formula & space group & case & functional & remark & result \\
\hline
H-type La$_{2}$Si$_{2}$O$_{7}$ & P$\bar{1}$ & -1.5% uniaxial strain along [010] & r²SCAN & without LO-TO splitting & highest Γ-point phonon frequency 1035 cm-1 \\
RhNiSi$_{3}$Ge & Pm & - & LDA & doubtful: it includes the strain energy of another functional's geometry & formation energy -0.4 eV/atom \\
Ga$_{4}$B$_{3}$As$_{7}$ & R3m & +1% biaxial strain in the (0001) plane & HSE06 & - & V/N 19 Å3/atom \\
RuCoCuAl & P4mm & +4.5% shear strain between [001] and [110] & LDA & - & magnetization M 0.4 μ_B/atom \\